First-principles data

crystal, space group, system, functional, result
V5P3N, No. 193, -, HSE12s, DOS near E_F (about ±0.4 eV) 0.591 states/eV per atom
TaNbMoMn (110), No. 216, film 4.4 angstroms in thickness, PBEsol, theoretical energy band gap 0.00 eV
Rb2CaNiF6, Fm-3m, -, PBEsol+DMFT, largest screened d-shell local moment in the paramagnetic phase 1.933 μ_B; max. instantaneous d moment 1.950 μ_B
Zr3AlC2 MAX phase, -, "Zr-site Au (6-fold site), site fraction 1/24", v2-sregTM, DOS near E_F (about ±0.4 eV) 0.359 states/eV per atom